Pd1 Pt1 S8 Sn2 [P-1, #2] was studied in HSE06+D3(BJ), where its reciprocal of the direction-averaged inverse hole effective mass equals 0.495 m0 and its ΔE_mix vs. C2/m PdSnS4 and C2/m PtSnS4 equals 0.363 meV atom⁻¹. Within HSE06, SrCa5O6 [C2/m] is found to have a minimum interatomic distance of 2.357 Å. Pd1 Rh1 Se3 [R-3, #148] was studied in N12, where its density of states N(E) averaged over approximately E_F ± 0.2 eV equals 0.637 states/eV per atom. C2 Tc1 U1 [Pnma, #62] was studied in MS-PBEl, where its density of states N(E) averaged over approximately E_F ± 0.4 eV equals 1.172 states/eV per atom. Within HSE06, phosphorus at the sulfur position (next to 1 Hf and 2 V) in a sheet of Hf2 S4 Te2 V1 (1 out of 12) (remark: doubtful: this k-mesh is coarse for a metal) is found to have a work function φ of 6.0 eV. Within r2SCAN, sulfur at the selenium position (site 1 of 2) in a sheet of Re1 Se1 Te1 (1 out of 12) (remark: doubtful) is found to have an ionization energy of 5.1 eV. Heusler TiFe2Ga(110) (6.1 Å thick) was studied in PET-OMat-S (machine-learned potential), where its surface energy σ equals 2.2 J m⁻². Fe4 Mn3 [C2/m, #12] was studied in TM, where its density of states N(E) averaged over approximately E_F ± 0.2 eV equals 1.140 states/eV per atom, its spin polarization near the Fermi level equals 53.72 % and its largest atomic spin magnetic moment equals 2.061 μ_B.